At the HSE06 on r²SCAN geometries level, an O atom (bonded to 1 In, 2 Ga and 1 Zn; to 1 In and 2 Ga without the defect; 2.71 Å from the defect) at an O vacancy holding one H (charge -1; as H on metal; the missing O was bonded to 2 In and 2 Zn; nearest metals Zn at 1.6 Å, Zn at 2.2 Å, In at 2.3 Å, In at 2.6 Å and Zn at 3.1 Å) in non-crystalline InGaZnO4 (remark: such values missed their lab check; a learned potential made the glass; it may ionize in a larger cell; metals trap two of the electrons, and in HSE06 such forms are almost never as stable as charge +1; includes a lasting rearrangement of the glass) shows a quadrupole coupling C_Q of ¹⁷O of 3.74 MHz.